DFT results

Task: estimate the HSE06 result for MnV4Se8 (F-43m, no. 216).
Answer: electronic part of the relative permittivity (ε_el) 14.7, index of refraction 3.83, optical birefringence 0.000, reflectance R (hν < E_g) 0.343 and electronic polarizability 54.0 Å³ per formula unit

Task: estimate the HSE06 result for NdN (Fm-3m, no. 225).
Answer: electronic part of the relative permittivity (ε_el) 11.2, index of refraction 3.35, optical birefringence 0.000, reflectance R (hν < E_g) 0.291 and electronic polarizability 6.32 Å³ per formula unit

Q: What does r2SCAN give for PrP3O9 (C222_1, no. 20)?
A: The electronic part of the relative permittivity (ε_el) is 2.65, the vibrational part of the static dielectric constant is 4.08, the index of refraction is 1.63, the optical birefringence is 0.054, the reflectance R (hν < E_g) is 0.057 and the electronic polarizability is 15.1 Å³ per formula unit.

Task: estimate the r²SCAN and r²SCAN+rVV10 result for Al2BiP (I-42d, no. 122).
Answer: electronic part of the relative permittivity (ε_el) 10.6, vibrational part of the static dielectric constant 2.11, index of refraction 3.26, optical birefringence 0.001, reflectance R (hν < E_g) 0.281 and electronic polarizability 18.5 Å³ per formula unit

Task: estimate the r2SCAN result for BaMgTe2O7 (Ama2, no. 40).
Answer: electronic part of the relative permittivity (ε_el) 3.76, vibrational part of the static dielectric constant 10.1, index of refraction 1.94, optical birefringence 0.192, reflectance R (hν < E_g) 0.102 and electronic polarizability 17.9 Å³ per formula unit

Q: What does r²SCAN+U and HSE06 give for GeV2O4F2 (Pnma, no. 62)?
A: The electronic part of the relative permittivity (ε_el) is 3.50, the vibrational part of the static dielectric constant is 4.77, the index of refraction is 1.87, the optical birefringence is 0.037, the reflectance R (hν < E_g) is 0.092 and the electronic polarizability is 11.2 Å³ per formula unit.

Q: What does r²SCAN+rVV10 and HSE06 give for NbI3 (C2/m, no. 12) (remark: has imaginary modes)?
A: The electronic part of the relative permittivity (ε_el) is 6.29, the index of refraction is 2.51, the optical birefringence is 0.750, the reflectance R (hν < E_g) is 0.185, the electronic polarizability is 22.1 Å³ per formula unit and the wavenumber of the highest-lying longitudinal polar phonon is 212 cm⁻¹.

Task: estimate the HSE06 result for InGaP2S8 (P222, no. 16).
Answer: electronic part of the relative permittivity (ε_el) 3.90, index of refraction 1.97, optical birefringence 0.138, reflectance R (hν < E_g) 0.107 and electronic polarizability 37.9 Å³ per formula unit

Task: estimate the r²SCAN+U and HSE06 result for SrCaMnGaO5 (C2, no. 5).
Answer: electronic part of the relative permittivity (ε_el) 3.93, vibrational part of the static dielectric constant 9.66, index of refraction 1.98, optical birefringence 0.102, reflectance R (hν < E_g) 0.109 and electronic polarizability 13.6 Å³ per formula unit

Task: estimate the HSE06 result for Cu2Al2TeS3 (C2, no. 5).
Answer: electronic part of the relative permittivity (ε_el) 6.16, index of refraction 2.48, optical birefringence 0.016, reflectance R (hν < E_g) 0.181 and electronic polarizability 24.6 Å³ per formula unit

Task: estimate the HSE06 result for CsNdS2 (R-3m, no. 166).
Answer: electronic part of the relative permittivity (ε_el) 4.49, index of refraction 2.12, optical birefringence 0.149, reflectance R (hν < E_g) 0.129 and electronic polarizability 15.9 Å³ per formula unit

Q: What does HSE06 give for MnSe3O9 (Cc, no. 9)?
A: The electronic part of the relative permittivity (ε_el) is 2.92, the index of refraction is 1.71, the optical birefringence is 0.050, the reflectance R (hν < E_g) is 0.068 and the electronic polarizability is 19.1 Å³ per formula unit.